Computed values

r2SCAN+rVV10 with HSE06 band edges run on stibnite Sb2S3 in Pnma, Na on Sb's site, on the 4c site with 6 S neighbours at a mean 2.84 Å, in the growth that favours it most, with chemical potentials relative to the elements of -2.45 eV for Na and -0.8 eV for Sb (remark: a lower state may be missing; not checked against measurements) finished: formation energy with Fermi level at valence band top (charge 0) = 0.82 eV, formation energy with Fermi level at valence band top (charge -2) = 1.90 eV, formation energy with Fermi level in mid gap = 0.07 eV
r2SCAN with HSE06 band edges + a polaron self-interaction correction run on rhombohedral barium titanium oxide in R3m, P_{i} defect, dopant-favourable growth limit, μ_P − μ_P(elemental) = -0.31 eV (remark: a lower state may be missing; not checked against measurements) finished: formation energy with Fermi level at valence band top (charge +2) = -0.97 eV
r2SCAN with HSE06 band edges run on Aurivillius-phase strontium bismuth tantalum oxide in Cmc21, B_{Ta} defect, growth conditions chosen to minimise the dopant's formation energy, chemical potentials of -5.16 eV (B) and -8.81 eV (Ta) referenced to the elements (remark: not checked against measurements) finished: formation energy with Fermi level at valence band top (charge +3) = 0.21 eV, formation energy with Fermi level at valence band top (charge +2) = 1.15 eV, formation energy with Fermi level at valence band top (charge +1) = 2.31 eV, formation energy with Fermi level at valence band top (charge -2) = 6.06 eV, formation energy with Fermi level in mid gap = 2.29 eV
r2SCAN with HSE06 band edges run on orthorhombic MgZnO2 in Pmc21, Cl_{i} defect, atomically ordered alloy, growth limit most favourable to defect formation, chlorine chemical potential of -1.2 eV measured from the element (remark: a lower state may be missing; the guest may have taken a host atom's site; not checked against measurements) finished: formation energy with Fermi level at valence band top (charge +1) = 1.92 eV, formation energy with Fermi level at valence band top (charge 0) = 4.21 eV, formation energy with Fermi level at valence band top (charge -1) = 6.55 eV
r2SCAN with HSE06 band edges run on α-aluminum trifluoride in R-3c, Ca_{Al} defect, growth conditions chosen to minimise the dopant's formation energy, chemical potentials of -10.54 eV (Ca) and -12.23 eV (Al) referenced to the elements (remark: not converged with the cell's size; not checked against measurements) finished: formation energy with Fermi level at valence band top (charge -1) = 5.56 eV, formation energy with Fermi level in mid gap = 0.30 eV
r2SCAN with HSE06 band edges run on MgAl2O4 spinel in Fd-3m, Cd on Mg's site, in the growth that favours it most, with chemical potentials relative to the elements of 0 eV for Cd and -3.73 eV for Mg (remark: not checked against measurements) finished: formation energy with Fermi level at valence band top (charge 0) = 0.37 eV, formation energy with Fermi level at valence band top (charge -1) = 7.88 eV, formation energy with Fermi level in mid gap = 0.37 eV
r2SCAN with HSE06 band edges run on tetragonal zirconium(IV) silicate in I41/amd, La_{Zr} defect, growth conditions chosen to minimise the dopant's formation energy, chemical potentials of -8.22 eV (La) and -9.04 eV (Zr) referenced to the elements (remark: not checked against measurements) finished: formation energy with Fermi level at valence band top (charge +1) = 3.52 eV, formation energy with Fermi level at valence band top (charge -1) = 4.27 eV, formation energy with Fermi level in mid gap = 1.05 eV
r2SCAN with HSE06 band edges run on ζ-niobia, Na_{Nb} defect, growth conditions chosen to minimise the dopant's formation energy, chemical potentials of -3.28 eV (Na) and -7.36 eV (Nb) referenced to the elements (remark: not checked against measurements) finished: formation energy with Fermi level at valence band top (charge 0) = 6.01 eV, formation energy with Fermi level at valence band top (charge -1) = 7.79 eV, formation energy with Fermi level at valence band top (charge -2) = 10.07 eV, formation energy with Fermi level at valence band top (charge -4) = 13.08 eV, formation energy with Fermi level in mid gap = 4.96 eV
r2SCAN+rVV10 with HSE06 band edges run on monoclinic BiSbTe3 in P2/m, Re_{Sb} defect, chemically ordered alloy, growth conditions giving the lowest formation energy, Δμ(Re) = -0.07 eV, Δμ(Sb) = 0 eV with respect to elemental Re and Sb (remark: an unsure finite-size correction; the defect may not keep this charge in a larger cell; not checked against measurements) finished: formation energy with Fermi level at valence band top (charge +3) = 2.11 eV, formation energy with Fermi level at valence band top (charge +2) = 1.87 eV
r2SCAN+rVV10 with HSE06 band edges run on MgZnSe2 in P-4m2, interstitial W, an ordered alloy, in the growth that favours it most, with chemical potentials relative to the elements of 0 eV for W (remark: a lower state may be missing; the defect may not keep this charge in a larger cell; not checked against measurements) finished: formation energy with Fermi level at valence band top (charge -2) = 13.00 eV
r2SCAN with HSE06 band edges run on cubic Zn4SeS3 in P-43m, Ge_{S} defect, chemically ordered alloy, growth conditions giving the lowest formation energy, Δμ(Ge) = 0 eV, Δμ(S) = -1.97 eV with respect to elemental Ge and S (remark: not checked against measurements) finished: formation energy with Fermi level at valence band top (charge +3) = 0.67 eV, formation energy with Fermi level at valence band top (charge +2) = 1.07 eV, formation energy with Fermi level at valence band top (charge +1) = 1.43 eV, formation energy with Fermi level at valence band top (charge 0) = 2.27 eV, formation energy with Fermi level at valence band top (charge -1) = 4.10 eV, formation energy with Fermi level at valence band top (charge -2) = 6.62 eV
r2SCAN with HSE06 band edges run on MgZn3Se4 in P-43m, Ti on Mg's site, an ordered alloy, in the growth that favours it most, with chemical potentials relative to the elements of -0.95 eV for Ti and -1.26 eV for Mg (remark: not checked against measurements) finished: formation energy with Fermi level at valence band top (charge +2) = -1.58 eV, formation energy with Fermi level at valence band top (charge +1) = -0.71 eV, formation energy with Fermi level at valence band top (charge 0) = 0.96 eV, formation energy with Fermi level in mid gap = 0.61 eV
r2SCAN with HSE06 band edges run on luzonite-type Ga3AlAs4, Si_{i} defect, atomically ordered alloy, growth limit most favourable to defect formation, silicon chemical potential of 0 eV measured from the element (remark: a lower state may be missing; an unsure finite-size correction; not checked against measurements) finished: formation energy with Fermi level at valence band top (charge +3) = 2.58 eV
r2SCAN+rVV10 with HSE06 band edges run on cubic Mg3CdTe4 in P-43m, Ru_{Mg} defect, chemically ordered alloy, growth conditions giving the lowest formation energy, Δμ(Ru) = 0 eV, Δμ(Mg) = -1.44 eV with respect to elemental Ru and Mg (remark: not checked against measurements) finished: formation energy with Fermi level at valence band top (charge +2) = 1.28 eV, formation energy with Fermi level at valence band top (charge +1) = 1.79 eV, formation energy with Fermi level at valence band top (charge 0) = 2.77 eV, formation energy with Fermi level at valence band top (charge -1) = 4.58 eV, formation energy with Fermi level at valence band top (charge -2) = 8.05 eV, formation energy with Fermi level in mid gap = 2.77 eV
HSE06 run on zinc-blende GeSi in F-43m, Ta on Si's site, with the pure elements as reservoirs (remark: a hybrid suits this metal reservoir poorly; not checked against measurements) finished: formation energy with Fermi level at valence band top (charge -1) = 4.08 eV
r2SCAN with HSE06 band edges run on zinc-blende gallium monophosphide in F-43m, Bi_{Ga} defect, growth conditions chosen to minimise the dopant's formation energy, chemical potentials of 0 eV (Bi) and -1.05 eV (Ga) referenced to the elements (remark: not checked against measurements) finished: formation energy with Fermi level at valence band top (charge +2) = 0.76 eV, formation energy with Fermi level at valence band top (charge +1) = 1.13 eV, formation energy with Fermi level at valence band top (charge 0) = 2.15 eV, formation energy with Fermi level at valence band top (charge -1) = 4.51 eV, formation energy with Fermi level at valence band top (charge -2) = 6.98 eV, formation energy with Fermi level at valence band top (charge -3) = 9.77 eV
HSE06 run on cubic Sc2O3 in Ia-3, interstitial W, with the pure elements as reservoirs (remark: a lower state may be missing; a hybrid suits this metal reservoir poorly; not checked against measurements) finished: formation energy with Fermi level at valence band top (charge +1) = 2.45 eV, formation energy with Fermi level at valence band top (charge 0) = 6.84 eV
r2SCAN with HSE06 band edges run on m-zirconium oxide, P_{O} defect, 4e site, 3×Zr + 1×O coordination, d_avg = 2.21 Å, optimal growth limit for incorporation, with μ_P − μ_P(elemental) = -0.14 eV and μ_O − μ_O(elemental) = -4.13 eV (remark: an unsure finite-size correction; not checked against measurements) finished: formation energy with Fermi level at valence band top (charge +7) = -14.56 eV
r2SCAN with HSE06 band edges run on wurtzite indium mononitride, Sr_{In} defect, μ_Sr − μ_Sr(elemental) = -2.06 eV, μ_In − μ_In(elemental) = 0 eV (remark: an unsure finite-size correction; not checked against measurements) finished: formation energy with Fermi level at valence band top (charge 0) = 2.82 eV, formation energy with Fermi level at valence band top (charge -1) = 3.38 eV, formation energy with Fermi level in mid gap = 2.82 eV
r2SCAN+rVV10 with HSE06 band edges run on rock-salt lead monoselenide, Na_{Pb} defect, growth conditions chosen to minimise the dopant's formation energy, chemical potentials of -1.78 eV (Na) and -1.14 eV (Pb) referenced to the elements (remark: not checked against measurements) finished: formation energy with Fermi level at valence band top (charge -1) = -0.13 eV, formation energy with Fermi level in mid gap = -0.49 eV
r2SCAN+rVV10 with HSE06 band edges run on tetragonal GaAlSb2 in P-4m2, O_{Sb} defect, chemically ordered alloy, growth conditions giving the lowest formation energy, Δμ(O) = -5.57 eV, Δμ(Sb) = -0.41 eV with respect to elemental O and Sb (remark: not checked against measurements) finished: formation energy with Fermi level at valence band top (charge +1) = 2.84 eV, formation energy with Fermi level at valence band top (charge 0) = 3.51 eV, formation energy with Fermi level at valence band top (charge -1) = 3.97 eV, formation energy with Fermi level at valence band top (charge -2) = 5.12 eV, formation energy with Fermi level in mid gap = 3.39 eV
r2SCAN with HSE06 band edges run on cubic Ga7AlAs8 in F-43m, Ir_{Al} defect, chemically ordered alloy, growth conditions giving the lowest formation energy, Δμ(Ir) = -1.11 eV, Δμ(Al) = -0.96 eV with respect to elemental Ir and Al (remark: a lower state may be missing; not checked against measurements) finished: formation energy with Fermi level at valence band top (charge +1) = 2.25 eV, formation energy with Fermi level at valence band top (charge 0) = 2.93 eV, formation energy with Fermi level in mid gap = 2.93 eV
r2SCAN+rVV10 with HSE06 band edges run on 3R-MoS2 in R3m, interstitial Pd, in the growth that favours it most, with chemical potentials relative to the elements of -0.01 eV for Pd (remark: a lower state may be missing; the defect may not keep this charge in a larger cell; not checked against measurements) finished: formation energy with Fermi level at valence band top (charge +2) = 1.92 eV
HSE06 run on zircon-type hafnium(IV) silicate, Nb_{Si} defect, Δμi = 0 for all elements, relative to the elemental phases (remark: an unsure finite-size correction; a hybrid suits this metal reservoir poorly; not checked against measurements) finished: formation energy with Fermi level at valence band top (charge -5) = 35.86 eV
r2SCAN with HSE06 band edges + a polaron self-interaction correction run on bromellite (beryllium monoxide), Ca_{Be} defect, growth conditions chosen to minimise the dopant's formation energy, chemical potentials of -5.31 eV (Ca) and -4.85 eV (Be) referenced to the elements (remark: not converged with the cell's size; not checked against measurements) finished: formation energy with Fermi level at valence band top (charge +1) = 2.68 eV
r2SCAN with HSE06 band edges + a hydrogenic model with r2SCAN's band mass run on Ga3AlP4 in P-43m, Se on P's site, an ordered alloy, in the growth that favours it most, with chemical potentials relative to the elements of -1.38 eV for Se and -1.04 eV for P (remark: not checked against measurements) finished: formation energy with Fermi level at valence band top (charge 0) = 1.44 eV
r2SCAN with HSE06 band edges + a polaron self-interaction correction run on monoclinic ScAl7N8 in Cm, Sr_{Al} defect, ordered alloy, lattice site 2a, coordination shell N ×4 at avg. 1.91 Å, best-case growth for forming this defect, Δμ(Sr) = -0.75 eV, Δμ(Al) = -2.23 eV w.r.t. the pure elements (remark: the host itself is unstable; the chemical potentials are unsure; not converged with the cell's size; not checked against measurements) finished: formation energy with Fermi level at valence band top (charge 0) = 3.48 eV
r2SCAN+rVV10 with HSE06 band edges run on cubic Al4Sb3As in P-43m, Mg_{i} defect, atomically ordered alloy, growth limit most favourable to defect formation, magnesium chemical potential of -0.5 eV measured from the element (remark: a lower state may be missing; the guest may have taken a host atom's site; not checked against measurements) finished: formation energy with Fermi level at valence band top (charge 0) = 1.62 eV
r2SCAN with HSE06 band edges run on alpha-tellurium dioxide, gold substituting for tellurium, under the most favourable growth conditions for the dopant, Δμ_Au = 0 eV and Δμ_Te = -0.97 eV relative to the elemental phases (remark: not checked against measurements) finished: formation energy with Fermi level at valence band top (charge +1) = 2.39 eV, formation energy with Fermi level at valence band top (charge 0) = 3.55 eV, formation energy with Fermi level at valence band top (charge -1) = 4.53 eV, formation energy with Fermi level at valence band top (charge -2) = 6.84 eV, formation energy with Fermi level at valence band top (charge -3) = 9.50 eV, formation energy with Fermi level at valence band top (charge -4) = 13.40 eV
r2SCAN+rVV10 with HSE06 band edges + a hydrogenic model with r2SCAN's band mass run on Bi3SbTe6 in R-3m, interstitial Cu, an ordered alloy, in the growth that favours it most, with chemical potentials relative to the elements of 0 eV for Cu (remark: a lower state may be missing; not checked against measurements) finished: formation energy with Fermi level at valence band top (charge 0) = 0.87 eV
r2SCAN+rVV10 with HSE06 band edges run on triclinic Ge4Se3S in P-1, O_{Se} defect, ordered alloy, site 2i (3 × Ge, avg. 2.56 Å), optimal growth for this defect, Δμ(O) = -2.85 eV, Δμ(Se) = -0.48 eV vs. pure elements (remark: not checked against measurements) finished: formation energy with Fermi level at valence band top (charge 0) = 1.07 eV, formation energy with Fermi level in mid gap = 1.07 eV
r2SCAN with HSE06 band edges run on cubic InAl3As4 in P-43m, Ca_{In} defect, chemically ordered alloy, growth conditions giving the lowest formation energy, Δμ(Ca) = -2.56 eV, Δμ(In) = -0.74 eV with respect to elemental Ca and In (remark: not converged with the cell's size; not checked against measurements) finished: formation energy with Fermi level at valence band top (charge 0) = 2.28 eV